DFT results

Calculations on In$_2$MgN$_2$ [R-3m, No. 166] with HSE06 hybrid DFT yield a calculated minimum vertical gap between the valence and conduction bands of 1.12 eV and a calculated E$_g$^SOC of 1.05 eV.